Formula & Space group & System & Functional & Remark & Result \\
\hline
ordered Ca₃BiAs₀.₅P₀.₅ & P2₁/c & Li substitutional on Ca, Wyck. 4e, frac. coords [0.14, 0.04, 0.25] & DD-RSH-CAM & further charges may be stable & transition level above valence band (0/-1) 0.23 eV; transition level below conduction band (0/-1) 1.26 eV \\
4H-silicon carbide & - & S substitutional on C, 2b position, (x, y, z) = (1/3, 2/3, 0.44), growth chemical potentials giving the defect its lowest E_form & r²SCAN with HSE06 band edges & - & formation energy with Fermi level in mid gap 2.46 eV \\
Hf₂Na₅F₁₃ & C2/m & Sc substitutional on Hf & r²SCAN with HSE06 band edges & further charges may be stable & unpaired electrons (charge 0) 1; unpaired electrons (charge -1) 0.00 \\
Ti₂Bi₂Sr₂OF₂ & I4/mmm & single gold impurity atom & r²SCAN & it replaces O & heat of solution at saturation 0.45 eV; change of volume 33.1 Å³ per solute atom \\